Computed values

ZrS2 in P21/m, (100) surface, 14.4 Å film by HSE06 -> surface energy per unit area 0.18 J m-2
Cd4 Hg1 S1 Te4 in No. 160 by GGA-PBEsol -> calculated electronic gap between occupied and empty levels 0.000 eV
Cd3HgSe4 (cadmium mercury selenide) in No. 6, neutral vacant mercury site (VHg), 32-site supercell by r²SCAN (remark: doubtful: the moment doesn't fit the electron count, so bands are partly filled on this k-mesh) -> total magnetization of the cell 1.25 μ_B, largest atomic spin magnetic moment 0.177 μ_B
Y6NiI10 (yttrium nickel iodide) in No. 2, titanium-for-yttrium substitution (TiY) (site 1 of 3), 1/12 substitution by PET-OMat-S (machine-learned potential) -> substitution energy E_sub 1.85 eV